* TaMo2CN2 (P-6m2, No. 187), (11-20)-oriented surface, 5.8 Å film: r2SCAN mean distance to the nearest neighbour 2.086 Å, distance between the film's outermost nuclei 4.227 Å, shortest distance between two atoms 2.031 Å
* Tl2LiMnH6 (P-3m1, No. 164): r2SCAN elastic constant C44 5.53 GPa, largest spin moment on one atom 1.712 μB, Poisson's ratio (Hill average) 0.329, longitudinal speed of sound in a polycrystal 2.231 km/s, transverse speed of sound in a polycrystal 1.126 km/s, elastic Debye temperature 160.4 K
* YRh3P (I4mm), (100) surface, 5.9 Å film: vdW-DF-C09 work function 4.11 eV
* cadmium gallate (CdGa2O4) (P-42m, No. 111), Si_{Ga}, 1 in 8: PBEsol (remark: doubtful) substitution energy -2.27 eV
* WC-type NbN (P-6m2), Pd substituting for Nb, 1 in 18: SOGGA (remark: doubtful: it includes the strain energy of another functional's geometry) substitution energy 4.00 eV
* VMo2CrN4 (P-6m2, No. 187), (11-20)-oriented surface, 6.9 Å film: r2SCAN surface energy 2.82 J/m²
* CaMg2Ir (Cmcm, No. 63): PBEsol density of states within about 0.4 eV of the Fermi level 0.431 states/eV per atom
* iron(II) pyrophosphate (Fe2P2O7), slab model of the (010) surface, about 12 Å thick, with Sn for the outermost Fe: HISS net magnetic moment 0.48 μB per atom
* ZrAu6Ag (C2/m, No. 12): r2SCAN lattice constant a 9.201 Å, lattice constant b 4.164 Å, lattice constant c 8.438 Å
* Cu4SiGeTe6 (Cm, No. 8): r2SCAN bulk modulus 57 GPa
* In3AlAs3Sb (Pm, No. 6), In_{Sb}[0], 32-atom cell: r2SCAN mean outward shift of the defect site's first shell of neighbours -0.035 Å, largest shift of a host atom 0.388 Å
* MnFe3 (P6_3/mmc, No. 194): r2SCAN formation energy 0.16 eV per atom
* Nb6Mo5Co (Immm, No. 71): PBEsol (remark: without LO-TO splitting) highest zone-center phonon frequency 258 cm⁻¹
* MgHfIr2 (Fm-3m, No. 225): MS1 calculated band gap 0.00 eV
* Ag5Cu2 (I4/mmm, No. 139), Ag_{i}[0], 35-atom cell: r2SCAN largest shift of a host atom 2.307 Å
* InGa3AsSb3 (R3m, No. 160), Ga_{In}[0], 32-atom cell: r2SCAN+D4 density of states within about 0.4 eV of the Fermi level 0.049 states/eV per atom